First-principles data

formula  symmetry  theory  remark  E_form [eV/atom]  experimental value
VLi6Br8  Fm-3m, No. 225  DFT-r2SCAN  -  -1.76  -
Cu4Ru4Zr2YTb  P3m1, No. 156  PET-OMat-S (machine-learned potential)  -  -0.25  -
NaCl-type InSe  -  DFT-PBE  -  -0.43  InSe (rhombohedral, R3m): formation enthalpy = -118 kJ/mol (298 K)
Mn2AsPO8  Amm2, No. 38  DFT-PBE  -  -1.67  -
NbTaO5  Pmn21, No. 31  DFT (LDA)  -  -3.11  -
HfSSe  C2/m, No. 12  PBE+D3(BJ)  -  -1.51  -
Al2GaInO6  R32, No. 155  DFT (LDA)  doubtful: it includes the strain energy of another functional's geometry  -2.62  -
In4PSb3  Pmm2, No. 25  PW91  doubtful: it includes the strain energy of another functional's geometry  -0.12  -